According to ωB97X-D3(BJ), gaseous AlH(NiPr2)⁺ (singlet, cation of: (diisopropylamido)hydridoaluminium) has an E_ZPE of 5.508 eV.

According to ωB97X-D3(BJ), gaseous AlOI (name: iodooxoaluminium) has an E_ZPE of 0.112 eV.

According to ωB97X-D3(BJ), gaseous HfCl(OEt)⁺ (doublet, cation of: chloro(ethoxo)hafnium) has an E_ZPE of 1.960 eV.

At the ωB97X-D3(BJ) level, gaseous FeCl3⁺ (quintet, cation of: iron trichloride) (remark: a ground state's spin is unsure) shows an E_ZPE of 0.089 eV.

At the ωB97X-D3(BJ) level, gaseous ReO2Cl2⁻ (singlet, anion of: dichlorodioxorhenium) shows an E_ZPE of 0.229 eV, a minimum harmonic frequency ω_min of 118 1/cm and a highest harmonic frequency ω_max of 1044 1/cm.

At the ωB97X-D3(BJ) level, gaseous Si(NH2) (name: amidosilicon) shows an E_ZPE of 0.682 eV.

At the ωB97X-D3(BJ) level, gaseous Rh(allyl)2⁺ (singlet, cation of: bis(allyl)rhodium) shows an E_ZPE of 3.911 eV.

According to ωB97X-D3(BJ), gaseous CCl2 (name: dichloromethylene) has an E_ZPE of 0.119 eV.